DFT results

Q: What does transition-state theory on r²SCAN+rVV10 give for the reaction Si-O + H2 → Si-H + H-O of one molecule with one Si-O bond in porous OSG (SiCOH) with CH3/Si = 2/3 (Si$_{27}$C$_{18}$O$_{45}$H$_{54}$ cell) (site selected as typical, Si–O distance 1.63 Å, first shell of 3 O and 1 C for the attacked Si and 2 Si for the leaving O, Si–O–Si = 133°) (remark: not checked against measurements; the glass is a bond-switching model; no tunnelling or back reaction)?
A: The log10 of the prefactor in s⁻¹ (including the zero-point term, 900 °C) is 9.9.

Q: What does transition-state theory on r²SCAN+rVV10 give for the reaction Si-C + NH3 → Si-NH2 + H-C of one molecule with one Si-C bond in amorphous hydrogenated silicon carbonitride (a-SiCN:H) containing 39 at.% hydrogen (Si$_{36}$N$_{22}$C$_{28}$H$_{54}$ model) (for one 1.96 Å Si–C bond selected for low transition-state energy, attacked Si coordinated by 1 N and 3 C, leaving C by 1 H and 3 Si, at 102°, 111° and 121° to the breaking bond) (remark: not checked against measurements; the glass is a bond-switching model; no tunnelling or back reaction)?
A: The log10 of the prefactor in s⁻¹ (including the zero-point term, 25 °C) is 11.4, the log10 of the rate constant in s⁻¹ (once the molecule is beside the bond, 400 °C) is 4.8, the log10 of the rate per bond in s⁻¹ (in equilibrium with the gas at 1 bar, 400 °C) is 0.4, the log10 of the prefactor in s⁻¹ (including the zero-point term, 400 °C) is 11.4, the log10 of the rate constant in s⁻¹ (once the molecule is beside the bond, 900 °C) is 7.6 and the log10 of the rate per bond in s⁻¹ (in equilibrium with the gas at 1 bar, 900 °C) is 2.5.

Task: estimate the transition-state theory on r²SCAN+rVV10 result for the reaction Si-O + HCl → Si-Cl + H-O of one molecule with one Si-O bond in fluorosilicate glass (SiOF) with 7 atomic percent fluorine (model composition Si$_{36}$F$_{8}$O$_{68}$) (a single typical 1.62 Å bond between the attacked Si (bound to 4 O) and the leaving O (bound to 2 Si, bond angle 142°)) (remark: not checked against measurements; the glass is a bond-switching model; the highest of 2 saddles; no tunnelling or back reaction).
Answer: log10 of the prefactor in s⁻¹ (including the zero-point term, 900 °C) 11.2

Task: estimate the transition-state theory on r²SCAN+rVV10 result for the reaction Si-H + H2 → Si-H + H2 of one molecule with one Si-H bond in a-SiC:H (42 at.% H, Si$_{40}$C$_{44}$H$_{60}$) (for one representative 1.48 Å bond, attacked Si with Si–H 1.48 Å and Si–C 1.84, 1.88 and 1.95 Å, leaving H bonded to 1 Si) (remark: not checked against measurements; the glass is a bond-switching model; other bonds change too; no tunnelling or back reaction).
Answer: log10 of the prefactor in s⁻¹ (including the zero-point term, 900 °C) 10.7